First-principles data

r²SCAN+U predicts that CaCr(PO4)2 (P-3) has an other spins edge below the valence band top of 0.21 eV and an other spins edge above the conduction band bottom of 2.01 eV. r²SCAN gives Na₄Ag₃BaF₁₂ (Im3̄) an other spins edge below the valence band top of 0.84 eV and an other spins edge above the conduction band bottom of 3.14 eV. r²SCAN gives ZnV₂S₄ (Ima2) an other spins edge below the valence band top of 0.58 eV and an other spins edge above the conduction band bottom of 0.01 eV. r²SCAN+U+rVV10 gives NaLiCoBr₄ (I4̄) an other spins edge below the valence band top of 0.27 eV and an other spins edge above the conduction band bottom of 1.31 eV. r²SCAN+U predicts that cerium oxychloride (P4/nmm) has an other spins edge below the valence band top of 2.80 eV and an other spins edge above the conduction band bottom of 0.48 eV. r²SCAN gives Sr3CaRhO6 (R-3c) an other spins edge below the valence band top of 0.17 eV and an other spins edge above the conduction band bottom of 2.37 eV. r²SCAN+U gives In3VF6 (Pnnm) an other spins edge below the valence band top of 0.02 eV and an other spins edge above the conduction band bottom of 0.38 eV. r²SCAN+rVV10 gives BaAgPuSe3 (Cmcm) an other spins edge below the valence band top of 1.04 eV and an other spins edge above the conduction band bottom of 0.78 eV. r²SCAN gives CoCr₂Se₄ (Fd3̄m) an other spins edge below the valence band top of 0.20 eV and an other spins edge above the conduction band bottom of 0.60 eV. r²SCAN+U+rVV10 gives MnPaCl6 (P-31m) an other spins edge below the valence band top of 2.18 eV and an other spins edge above the conduction band bottom of 0.63 eV. r²SCAN+rVV10 predicts that K2AcPuSe4 (P2/m) has an other spins edge below the valence band top of 1.11 eV and an other spins edge above the conduction band bottom of 1.05 eV. r²SCAN+rVV10 gives K₂UBr₆ (P3̄1m) an other spins edge below the valence band top of 1.57 eV and an other spins edge above the conduction band bottom of 0.88 eV. r²SCAN+U gives Na₂BaFeV₂O₈ (C2/m) an other spins edge below the valence band top of 1.70 eV and an other spins edge above the conduction band bottom of 0.20 eV. r²SCAN+U gives Cs2RbCrO4 (C2) an other spins edge below the valence band top of 2.47 eV and an other spins edge above the conduction band bottom of 0.83 eV. r²SCAN+U gives Cs₂WBrF₆ (C2/m) an other spins edge below the valence band top of 0.14 eV and an other spins edge above the conduction band bottom of 0.48 eV. r²SCAN predicts that AlCr5Se8 (F-43m) has an other spins edge below the valence band top of 1.03 eV and an other spins edge above the conduction band bottom of 0.11 eV.